Formula & System & Theory & Remark & Mean strain-clamped static permittivity, electronic plus ionic & out-of-plane static dielectric constant at fixed strain & Mean optical dielectric constant & low-frequency dielectric constant along [100], the long axis, at constant strain & ε22^S (static) & Static relative permittivity εr along the polar c-axis at constant strain \\
\hline
vacancy-compensated Mg-doped Pca2₁ HfO2, Mg on 6.25% of cation sites and vacancies on 3.12% of O sites & (111) film at +2% biaxial strain, one quasi-random Hf30Mg2O62 cell & DFT (PBEsol) & not checked against measurements & 25.1 & 25.1 & 4.98 & 21.7 & 26.7 & 27.0 \\